Computed values

1. silanol-terminated SiO₂(101) in the α-cristobalite structure, αOH = 4.9 OH/nm² (single silanols only), reaction O-H* + SiMe3Cl + MeNH2 → O-SiMe3* + MeNH2·HCl (first ligand exchange), surface supercell of 1.63 nm²: HSE06-D3(BJ)//r2SCAN+rVV10 (remark: r2SCAN+rVV10 missed its lab check on barriers) barrier height referenced to the adsorbed state 0.79 eV, transition-state energy relative to the separated reactants -0.68 eV, reverse barrier from the adsorbed products 1.64 eV, energetic span δE, max(Ej − Ei) with state j after state i, desorption included 1.46 eV
2. Cl-passivated Si(001)-(2×1) with rebonded SB step edges, reaction SiH4(g) + Cl* → SiH3* + HCl(g) (exchange with a surface group; the two bonds swap partners) at a surface Si atom that is rebonded to a step, surface supercell of 4.73 nm²: rev-vdW-DF2//r2SCAN+rVV10 (remark: not checked against measurements) barrier height referenced to the adsorbed state 1.73 eV, transition-state energy relative to the separated reactants 1.50 eV, reverse barrier from the adsorbed products 0.96 eV, energetic span δE, max(Ej − Ei) with state j after state i, desorption included 1.73 eV